Calculated properties

We ran r²SCAN on Ag2ZnIn2S5 (I-42d) and found that its formation enthalpy is -0.64 eV/atom. When the point defect V_Li in lithium tantalum niobium oxide Li2TaNbO6 (#146) is calculated with r²SCAN, against HSE06's band edges, the donor energy level below the bottom of the conduction band is 4.16 eV, the defect acceptor level above the valence band edge is 0.94 eV and the depth ΔE of the deepest defect level from the closer of Ec and Ev is 0.94 eV. We ran r²SCAN+rVV10 on the point defect V_Hg⁰ in ordered Mg0.2Hg0.8Te (#82) (mercury-rich environment) and found that its defect formation enthalpy ΔHf is 1.47 eV. When KPt4Si4 (I422) is calculated with r²SCAN, the calculated density is 9.50 g/cm³, the formation energy with respect to competing phases is -94 meV/atom, the cohesive energy per atom is 5.45 eV/atom and the DOS(EF) is 0.12 per eV per atom. Experimentally, KPt4Si4 (tetragonal, I4/mcm) has a density of 9.34 g/cm³ (directly measured, not X-ray density). When the magnesium nickel phosphide MgNi3P2 (#12) is calculated with r²SCAN, the magnetic moment per atom is 0.00 μB per atom. We ran r²SCANh on the thallium gold selenide Tl4Au6Se5 (#157) and found that its formation enthalpy is -0.28 eV/atom. When the (100) surface plane of CaSiO3 (#14) is calculated with r²SCAN, the semi-local DFT electron affinity (EA) is 1.14 eV and the ionisation potential from a semi-local functional is 6.85 eV. We ran r²SCAN on the potassium rhodium arsenide KRh2As2 (#139) and found that its shear modulus is 32 GPa and its E is 80 GPa. We ran PBEsol on the niobium aluminum carbide Nb4AlC2 (#63) and found that its shear modulus is 114 GPa and its E is 290 GPa. We ran r²SCAN on the (013) surface plane of Fe4Ni3 intermetallic (#2) and found that its surface energy σ is 2.30 J m-2. When the point defect Pr_Ti in geikielite (TiMgO3) is calculated with r²SCAN, against HSE06's band edges, the defect acceptor level above the valence band edge is 1.63 eV. We ran r²SCAN on the (011) surface plane of Dy3Cu6Sn5 intermetallic (#71) (remark: on the DyCuSn side of (011), O next to Dy, H to Cu and Dy) and found that its dissociation barrier of adsorbed H2O (r2SCAN) is 0.57 eV, its r2SCAN energy of H2O fragments coadsorbed on neighboring sites is -1.56 eV and its r²SCAN transition state energy for dissociative chemisorption of H2O is -0.409 eV. We ran r²SCAN on the (20-25) surface plane of manganese carbide Mn3C2 (#167) and found that its surface energy σ is 1.98 J m-2. When AcSn5 intermetallic (#71) is calculated with r²SCAN, the magnetic moment per atom is 0.00 μB per atom. We ran r²SCAN+rVV10 on C6Te2F12 (#14) and found that its formation enthalpy is -1.32 eV/atom. We ran r²SCAN on TbAsS (Pnma) and found that its calculated density is 7.03 g/cm³, its formation energy with respect to competing phases is -74 meV/atom and its DOS(EF) is 0.00 per eV per atom.